Compound; Theory; Remark; Result
RuCl2(CO)3* dissociation to RuCl(CO)3* + Cl* at the (0001) surface of ruthenium; rev-vdW-DF2; "it probably has a faster way to split; further bonds break past the saddle"; "Ru–Cl distance in the transition state, breaking bond 3.18 Å; ν‡ (magnitude of the imaginary frequency, fixed slab) 33 1/cm; Bader charge on the adsorbate in the transition state (net) -1.16 e; ZPE correction to Ea,fwd 0.00 eV"
Al(CH3)3* + RuCl4* -> Al(CH3)3Cl* + RuCl3* on Al-terminated RuAl (100); rev-vdW-DF2; "close to its periodic image, so may depend on the cell's size; further bonds break past the saddle"; "Ru–Cl distance in the transition state, breaking bond 2.96 Å; Al–Cl distance in the transition state, forming bond 3.54 Å; ν‡ (magnitude of the imaginary frequency, fixed slab) 118 1/cm; Bader charge on the adsorbate in the transition state (net) -3.38 e; ZPE correction to Ea,fwd 0.01 eV"